Simulation summary

Task: estimate the r2SCAN+rVV10 result for Pt3Sn(111) on a HfO2(101) (tetragonal zirconia structure) substrate (remark: this method failed a lab check: a work of adhesion's change between two substrates).
Answer: work of separation 0.93 J/m², work of adhesion (at most twice the metal's surface energy) 0.93 J/m² and contact angle 117 degrees

Task: estimate the r2SCAN+rVV10 result for BL AuI (remark: this method failed a lab check: normal stiffness).
Answer: normal stiffness 37.7 GPa/nm

Task: estimate the r2SCAN+rVV10 result for Ni(111) on ZrO2(001) (tetragonal zirconia structure).
Answer: spacing 1.68 Å

Q: What does r2SCAN+rVV10 with HSE06 band edges give for Ta(110) on a C(111) (diamond structure) substrate?
A: The electron barrier is 4.11 eV.

Q: What does r2SCAN+rVV10 give for CuAlSe2(110) grown on Ba3V2O8(01-12)?
A: The work of separation is 1.08 J/m², the shortest distance across is 1.78 Å and the interface dipole is 2.41 eV.

Q: What does r2SCAN+rVV10 give for Bi2Te3(0001) grown on Au2O3(010)?
A: The work of separation is 0.91 J/m², the shortest distance across is 2.23 Å and the interface dipole is -1.61 eV.

Task: estimate the HSE06+SOC result for InAs0.1875P0.8125/In0.75Ga0.25As on InP(110).
Answer: electron barrier from the first layer into the second -0.310 eV, hole barrier from the first layer into the second -0.398 eV, calculated first layer's gap 1.180 eV and calculated second layer's gap 0.473 eV

Task: estimate the r2SCAN+rVV10 result for In(101) on NaTaO3(120) (orthorhombic perovskite structure) (remark: this method failed a lab check: a work of adhesion's change between two substrates).
Answer: work of separation 0.36 J/m², work of adhesion (at most twice the metal's surface energy) 0.36 J/m² and contact angle 108 degrees